Computed values

TaWMo2Si8 (Cmm2), (010) surface, 11.8 Å film / PBE (remark: doubtful: it includes the strain energy of another functional's geometry) / surface energy σ 2.23 J/m^2
MnSiSb2 (P3m1, #156), (11-20) surface, slab thickness = 4.0 Å / LDA (remark: doubtful: it includes the strain energy of another functional's geometry) / surface energy σ 0.65 J/m^2
Cr2Te3 (R-3, #148), (11-20) surface, slab thickness = 13.5 Å / PET-OMat-S (machine-learned potential) / surface energy σ 0.49 J/m^2
alpha-Sr2VO4, (0 0 1) surface, slab thickness = 6.4 Å / SevenNet-0 (machine-learned potential) / surface energy σ 0.60 J/m^2
NbSiC2 (R3m), (11-20) surface, 8.0 Å film / PET-OMAD-S (machine-learned potential) / surface energy σ 1.97 J/m^2
SnPb2Ge3 (I-4m2, #119), (1 0 0) surface, slab thickness = 6.7 Å / PBE / surface energy σ 0.50 J/m^2
Cd2ZnS2Se (Imm2, #44), (1 0 0) surface, slab thickness = 4.1 Å / PBE+D3(BJ) (remark: doubtful: it includes the strain energy of another functional's geometry) / surface energy σ 0.47 J/m^2
ZrGeO4 (Cmmm), (100) surface, 9.8 Å film / PBE (remark: doubtful: it includes the strain energy of another functional's geometry) / surface energy σ 0.86 J/m^2